Simulation summary

When Mg4RhAu2Ag (space group R-3m, no. 166) is calculated with r2SCAN meta-GGA, the unit-cell edge length a is 4.537 Å, the lattice constant c is 22.48 Å, the density is 8.726 g/cm³, the mean nearest-neighbour distance is 2.736 Å and the mean bond length at the Au site for 14-fold coordination is 2.974 Å.

We ran DFT (PBEsol) on Mn5Co (space group Cmmm, no. 65) (remark: doubtful) and found that its unit-cell edge length a is 3.488 Å, its b is 10.60 Å, its lattice constant c is 3.436 Å, its density is 8.725 g/cm³, its mean nearest-neighbour distance is 2.433 Å and its mean bond length at the Co site for 12-fold coordination is 2.444 Å.

We ran r2SCAN+rVV10 on MnNiS2 (space group P-4m2) and found that its unit-cell edge length a is 3.561 Å, its lattice constant c is 5.052 Å, its density is 4.608 g/cm³, its mean nearest-neighbour distance is 2.181 Å and its mean bond length at the S site for 4-fold coordination is 2.181 Å.

We ran DFT (PBEsol) on CrCoAl (space group I4mm, no. 107) and found that its unit-cell edge length a is 2.639 Å, its lattice constant c is 9.894 Å, its density is 6.647 g/cm³, its mean nearest-neighbour distance is 2.421 Å and its mean bond length at the Al site for 12-fold coordination is 2.573 Å.

When C11b MoGe2 is calculated with r2SCAN meta-GGA, the unit-cell edge length a is 3.319 Å, the lattice constant c is 8.190 Å, the density is 8.877 g/cm³, the mean nearest-neighbour distance is 2.663 Å and the mean bond length at the Mo site for 10-fold coordination is 2.710 Å. In the lab, it shows a = 3.313, c = 8.195 Å (β, X-ray diffraction) and a density of 8.91 g/cm³ (β, MoSi2 type, X-ray).

When Ta2V (space group P4/mmm, no. 123) is calculated with r2SCAN meta-GGA, the unit-cell edge length a is 3.203 Å, the lattice constant c is 9.657 Å, the density is 13.84 g/cm³, the mean nearest-neighbour distance is 2.757 Å and the mean bond length at the V site for 8-fold coordination is 2.741 Å.

When Nb6GaPt (space group Pm-3) is calculated with r2SCAN meta-GGA, the unit-cell edge length a is 5.165 Å, the density is 9.909 g/cm³, the mean nearest-neighbour distance is 2.632 Å and the mean bond length at the Nb site for 14-fold coordination is 3.001 Å.

We ran r2SCAN meta-GGA on NbAu4Ag (space group P4/mmm, no. 123) and found that its unit-cell edge length a is 2.938 Å, its lattice constant c is 12.15 Å, its density is 15.66 g/cm³, its mean nearest-neighbour distance is 2.878 Å and its mean bond length at the Nb site for 12-fold coordination is 2.889 Å.

We ran r2SCAN meta-GGA on Ti2MoCu (space group P4/mmm, no. 123) and found that its unit-cell edge length a is 3.179 Å, its lattice constant c is 5.988 Å, its density is 7.002 g/cm³, its mean nearest-neighbour distance is 2.692 Å and its mean bond length at the Ti site for 14-fold coordination is 2.880 Å.

We ran r2SCAN meta-GGA on AgFeCl3I (space group P1, no. 1) and found that its unit-cell edge length a is 5.818 Å, its b is 5.950 Å, its lattice constant c is 6.581 Å, its density is 3.502 g/cm³, its mean nearest-neighbour distance is 2.326 Å and its mean bond length at the Fe site for 3-fold coordination is 2.206 Å.

When NaCaSb (space group F-43m) is calculated with HSE06 hybrid DFT, the unit-cell edge length a is 7.375 Å, the density is 3.061 g/cm³, the mean nearest-neighbour distance is 3.193 Å and the mean bond length at the Ca site for 4-fold coordination is 3.193 Å.

When SrAgBi (space group P63mc) is calculated with DFT (PBEsol), the unit-cell edge length a is 4.884 Å, the density is 7.933 g/cm³, the mean nearest-neighbour distance is 3.015 Å and the mean bond length at the Ag site for 3-fold coordination is 2.877 Å.